DFT results

When pyrrole adsorbed on β-Si3N4(0001) with 6.0 NH2 and 6.0 NH per nm² (coverage 0.67 per nm², intact) is calculated with ωB97M-V//r²SCAN+rVV10 (remark: not checked against measurements), the E<sub>slab</sub>+ads − E<sub>slab</sub> − E<sub>ads</sub>,free is -0.57 eV.
When nitrogen at an interstitial site in α-quartz SiO<sub>2</sub> (net spin 0 μB at charge +1 and 1 μB at charge 0) is calculated with r2SCAN meta-GGA (remark: such values missed their lab check), the Franck–Condon energy E<sub>FC</sub> in final charge state +1, from the ground-state geometry of initial charge state 0 is 1.29 eV, the S<sub>HR</sub> in charge state +1, from the geometry of charge state 0 is 22, the ħω_eff, charge state q = +1, along the +1/0 configuration coordinate is 51 meV, the Franck–Condon energy E<sub>FC</sub> in final charge state 0, from the ground-state geometry of initial charge state +1 is 1.47 eV, the S<sub>HR</sub> in charge state 0, from the geometry of charge state +1 is 24 and the ħω_eff, charge state q = 0, along the +1/0 configuration coordinate is 54 meV.